RPBE//r²SCAN+rVV10 predicts that the removal of one surface atom as GeS(g) on Ge(100)-p(2×2) + 12.5 S/nm², adsorbed on the bare buckled-dimer surface (1.28 nm² cell) (remark: not checked against measurements; a rebuilt layer, which a real surface needn't reach; an upper bound) has a removal energy (at the easiest site found, with any ligands taken from the surface) of 1.87 eV. rev-vdW-DF2//r²SCAN+rVV10 predicts that the removal of one surface atom as SiBr2(g) on Br-covered Si(111) at 10.4 Br atoms/nm², starting from the clean (2×2) reconstruction with adatoms and rest atoms (1.53 nm² cell) (remark: not checked against measurements; a rebuilt layer, which a real surface needn't reach; an upper bound) has a removal energy (at the easiest site found, with any ligands taken from the surface) of 1.54 eV. rev-vdW-DF2//r²SCAN+rVV10 gives the removal of one surface atom as CCl4(g) on initially clean diamond(100)-(2×1) with symmetric dimers after adsorption of 15.8 Cl atoms per nm² (1.01 nm² cell) (remark: not checked against measurements; a rebuilt layer, which a real surface needn't reach; an upper bound; r2SCAN+rVV10's magnetism here may be an artefact) a removal energy (at the easiest site found, with any ligands taken from the surface) of 5.14 eV.